Simulation summary

Q: What does HSE06 give for the point defect Se$_\text{Te}$ in Te-I?
A: The nearest-neighbour Se–Te distance, charge state 0 is 2.59 Å and the Se off-site displacement, q = 0 is 0.20 Å.